When an O atom (bonded to 3 In and 1 Zn; 3.11 Å from the defect) at an O vacancy holding one H (charge -1; as H on metal; the missing O was bonded to 1 In and 2 Ga; nearest metals Ga at 1.7 Å, Ga at 1.8 Å, In at 2.4 Å, Zn at 2.8 Å and Zn at 3.2 Å) in non-crystalline InGaZnO4 is calculated with HSE06 on r2SCAN geometries (remark: such values missed their lab check; a learned potential made the glass; metals trap two of the electrons, and in HSE06 such forms are almost never as stable as charge +1), the C_Q(¹⁷O) is -2.53 MHz. When a C atom (bonded to H, 2 C and Mg; C-C 1.42 Å, C-Mg 2.31 Å; one of 5 alike) of intact adsorbed MgCp2 on fluorinated monoclinic HfO2(-111), with 18.3 F per nm² (coverage 0.76 per nm²) is calculated with PBEsol ΔSCF on r2SCAN+rVV10 geometries (remark: not checked against measurements; the surface is metastable, as it has a lower form; partly dissociated, with a bond stretched by over 18%; a bond of the surface opens), the C 1s core-level shift with respect to C bound to H, 2 C and Mg in gas-phase magnesocene is 0.57 eV. We ran RPBE//rev-vdW-DF2 on CHCHCHCHC* on Al/Ru-terminated RuAl(110) (remark: the same calculation in rev-vdW-DF2 missed its lab check) and found that its formation energy with CH4(g) and H2(g) as reference states is 6.15 eV. When WCl4F2 + HF → WCl3F3 + HCl (gas-phase protonolysis) is calculated with ωB97X-D3(BJ), the length of the new tungsten–fluorine bond in the first reaction product is 1.84 Å, the Mayer bond order (MBO) of the newly formed W–F bond in the first product is 1.09, the net atomic charge of W in the first product by Hirshfeld partitioning is 0.76 e, the H–Cl internuclear separation for the new bond in the second-listed product is 1.28 Å and the Mayer bond order (MBO) of the newly formed H–Cl bond in the second product is 0.99. We ran r2SCAN+rVV10 on a shorted Hf0.5Zr0.5O2-based FeCAP (Pca21 phase, (111) orientation) with Pt(111) electrodes (6 cation planes thick, ordered alloy, fcc Pt strained to fit the film, abrupt single-domain model, polarization counted from cubic fluorite, with 1/2 N added for each outermost cation at its top interface, polarized toward the top interface, planes counted from the interface that the polarization points away from) (remark: not checked against measurements; an electrode reconstructed) and found that its layer-resolved density of states at EF for cation layer 1 is 0.030 per eV per cation, its layer-resolved density of states at EF for cation layer 2 is 0.0021 per eV per cation, its layer-resolved density of states at EF for cation layer 3 is 0.00011 per eV per cation, its layer-resolved density of states at EF for cation layer 4 is 8.3e-05 per eV per cation, its layer-resolved density of states at EF for cation layer 5 is 0.0015 per eV per cation and its layer-resolved density of states at EF for cation layer 6 is 0.024 per eV per cation. We ran LAK on r2SCAN geometries on an In atom (bonded to 6 O; 2.82 Å from the defect) at interstitial H (charge +1; as a hydroxyl; nearest metals Zn at 2.4 Å, Ga at 2.5 Å, In at 2.6 Å, In at 2.8 Å and In at 2.9 Å) in amorphous multicomponent oxide with In, Ga and Zn cations in a mole ratio of 4:1:1 (remark: such values missed their lab check, which had only other elements; a learned potential made the glass; the sign means little, as η is near 1) and found that its QCC C_Q for In-115 is -142 MHz. When an O atom (bonded to 2 In, 1 Ga and 1 Zn; 3.57 Å from the defect) at an O vacancy holding two H (charge +2; as one H on metal and a hydroxyl; the missing O was bonded to 2 In and 1 Ga; nearest metals Ga at 1.8 Å, In at 2.0 Å, In at 2.3 Å, In at 3.2 Å and In at 3.5 Å) in amorphous multicomponent oxide with In, Ga and Zn cations in a mole ratio of 10:1:1 is calculated with LAK on r2SCAN geometries (remark: such values missed their lab check; a learned potential made the glass), the C_Q(¹⁷O) is 3.11 MHz. We ran harmonic transition-state theory on RPBE//rev-vdW-DF2 on fluorine transfer from adsorbed HfF2 to the Si-terminated HfSi(210) surface (b < c < a setting) to form adsorbed HfF (remark: the barrier may be too low, as DFT didn't follow the whole path) and found that its log₁₀ of the forward rate constant kf (s⁻¹) at 200 °C is -1.3, its log₁₀ of the forward rate constant kf (s⁻¹) at 300 °C is 1.3, its log₁₀ of the forward rate constant kf (s⁻¹) at 400 °C is 3.1 and its log10 of the reverse rate constant in s⁻¹ at 300 °C, per site at unit coverages is 5.6. We ran HSE06 (partly with r2SCAN force constants) + T-matrix on Pt on C's site in 4H-SiC [P63mc] (4H polytype, quasi-cubic (k) C site, charge +2) (remark: not checked against measurements; the defect's scattering is probably a little low; a charged defect's resonance can depend on the cell's size; from a small supercell, whose images affect the defect strongly) and found that its lowest resonant phonon-scattering frequency, sharp or broad, from the scattering phase shifts is 2.5 THz. We ran optB88-vdW//rev-vdW-DF2 on the surface reaction CH3OH_ads → CH2OH_ads + H_ads on Rh(111) with 11.9 × 10¹⁴ cm⁻² of preadsorbed O (cell cross-section 1.01 nm^2) (remark: not checked against measurements; the layer rearranges into a higher form than its reference, and a lower one may exist) and found that its energy change of the surface reaction, each species adsorbed on its own is 0.88 eV. When hydrogen interstitial near the interface between orthorhombic HfO2(100) and amorphous SiO2 (1.9 Å into the amorphous SiO2 from interface 1, bonded to 1 O at charge +1, bonded to 1 Si at charge -1, Fermi level at the VBM of orthorhombic HfO2, against H2 molecules) is calculated with HSE06 (remark: one site in one model; its depth differs with its charge; not checked against measurements), the formation energy (q = -1) is 4.30 eV. When W_6 cluster on 1L-WS2 (lowest-energy structure found, unreacted with the surface) is calculated with rev-vdW-DF2 (remark: the same calculation in r2SCAN+rVV10 missed its lab check; the intact adatom is only metastable; rests on an intact structure that is metastable against reacting with the surface), the detachment energy of one atom to an isolated adatom is 5.72 eV. We ran r²SCAN on vacant Ga site near the interface of pseudomorphic Al0.5Ga0.5N on GaN(0001) (6.2 Å deep in GaN from interface 1, the Ga-polar (0001) face of GaN in contact with Al0.5Ga0.5N, 4-fold N coordinated) (remark: one site in one model; the same calculation in HSE06 missed its lab check) and found that its thermodynamic charge transition level ε(0/-1) referenced to the GaN valence band maximum is 0.93 eV, its thermodynamic charge transition level ε(-1/-2) referenced to the GaN valence band maximum is 1.34 eV and its thermodynamic charge transition level ε(-2/-3) referenced to the GaN valence band maximum is 1.75 eV. When Si grain-boundary diffusion in the Σ = 11 (332)[1-10] symmetric tilt GB of FCC Al is calculated with r²SCAN (remark: this method missed its lab check), the relative stability of substitutional Si (energy above the lowest-energy Si state there) is 0.00 eV, the energy of substitutional Si paired with an Al-site vacancy, relative to the lowest-energy Si state there is 0.42 eV and the ΔE of the Si interstitial or interstitialcy vs. the most stable Si configuration there is 0.19 eV. We ran r2SCAN+rVV10 on initially bare tetragonal SrTiO3(001), TiO2-ended, after replacing 7.4 O per nm² by S (1.21 nm^2 surface supercell) (remark: a rebuilt layer, which a real surface needn't reach) and found that its nbb,broken per simulation cell is 8. When an O interstitial (O_{i}) in cubic niobium(IV) carbide [Fm-3m, No. 225] (alternative low-energy site, O kicks out a host C atom and occupies its site, coordinated by 6 Nb and 1 C, 0.36 Å from the nearest ideal C position, with host C displaced off-lattice) is calculated with r²SCAN (remark: rough, from a coarse k-mesh), the V_rel is 10.4 Å³. When the reaction SiH4* + Br* → SiH3* + HBr* on Si-terminated NbSi2(10-12) precovered with 6.5 Br per nm² (cell cross-section 1.53 nm^2) is calculated with harmonic transition-state theory on rev-vdW-DF2 (remark: this method missed its lab check on clean surfaces' barriers; the surface itself rearranges; the barrier may be too high, as the path starts above the reactants' lowest state; the layer rearranges into a higher form than its reference, and a lower one may exist), the log₁₀(k1/s⁻¹), forward step, per site with θ = 1 for each adsorbed reactant, T = 200 °C is -9.5, the log₁₀(k1/s⁻¹), forward step, per site with θ = 1 for each adsorbed reactant, T = 300 °C is -5.9, the log₁₀(k1/s⁻¹), forward step, per site with θ = 1 for each adsorbed reactant, T = 400 °C is -3.3 and the log10 of the reverse rate constant in s⁻¹ at 300 °C, per site at unit coverages is -1.3. We ran RPBE//r2SCAN+rVV10 on the removal of one surface atom as NH3(g) on AlN(0001) with 2.0 × 10¹⁴ HF/cm² adsorbed on an initial termination of 75% Al–NH2 and 25% Al–NH3 (1.00 nm^2 surface supercell) (remark: not checked against measurements; an upper bound; the polar slab has an unscreened field) and found that its minimum removal energy over the sites sampled, any ligands coming from the surface is 0.09 eV. We ran rev-vdW-DF2 on SiFI* on Co/Si-terminated CoSi2(110) and found that its shortest Si–Co bond length between adsorbate and surface is 2.18 Å, its nearest-neighbour distance from adsorbate Si to surface Si is 2.42 Å, its shortest I–Co bond length between adsorbate and surface is 2.68 Å, its internal F-Si bond length of the adsorbate is 1.61 Å and its internal Si-I bond length of the adsorbate is 2.64 Å. When the transformation of Si(CH3)2(OSiH3)(CH2CH2CF3) + H3PO4 into Si(CH3)2(CH2CH2CF3)(OP(O)(OH)2) + SiH3(OH) with H2O as the solvent (in pure water, 1 M undissociated molecules, continuum solvation only) is calculated with LC-ωPBE-D3(BJ)/SMD//B3LYP-D4 (remark: checked against only a few measurements), the Gibbs free energy of reaction at 25 °C is 2.2 kJ mol⁻¹. When the reaction HfH(cyclo[CCHCHCHCH])(Cp)* → HfH(Cp)* + cyclo[CCHCHCHCH]* on Hf/N-terminated HfN(100) is calculated with harmonic transition-state theory on optB88-vdW//rev-vdW-DF2 (remark: the same calculation in rev-vdW-DF2 missed its lab check on barriers; the saddle has no imaginary mode on a rigid slab), the log₁₀ of the forward rate constant kf (s⁻¹) at 200 °C is -1.7, the log₁₀ of the forward rate constant kf (s⁻¹) at 300 °C is 0.9, the log₁₀ of the forward rate constant kf (s⁻¹) at 400 °C is 2.7 and the log10 of the reverse rate constant in s⁻¹ at 300 °C, per site at unit coverages is 7.9. We ran ωB97M-V without VV10//ωB97X-D3(BJ) on gaseous SnH3(hmds) (name: (bis(trimethylsilyl)amido)trihydridotin) and found that its magnitude of the dipole moment is 0.11 D. When an In atom (neighbours O at 2.07, 2.10, 2.34 and 2.52 Å; H at 1.80 Å; nearest metal In at 3.25 Å; 1.8 Å from the defect) at an O vacancy holding two H (charge 0; as two H on metals; the missing O was bonded to 2 In and 1 Zn; nearest metals Zn at 2.0 Å, In at 2.2 Å, In at 2.5 Å, Zn at 2.7 Å and In at 3.5 Å) in amorphous indium zinc oxide with an atomic In:Zn ratio of 5:1 is calculated with r2SCAN ΔSCF (remark: not checked against measurements; a learned potential made the glass; includes a lasting rearrangement of the glass), the core-electron binding energy shift ΔCEBE of In 3d from the In mean in the defect-free film is 0.12 eV. We ran r2SCAN on HSE06 geometries on the N–Zn complex (N_{O}–Zn_{In}) in cubic indium sesquioxide (charge +2, spin 1, on the In site with 6 O at a mean 2.19 Å, about C1 symmetry, nucleus: In with 5 O at 2.09 to 2.19 Å, 3.4 Å from the atom with the most spin) and found that its indium-115 quadrupole coupling constant eQV_zz/h is 290 MHz and its atomic spin population (Voronoi partitioning) is 0.007 electrons.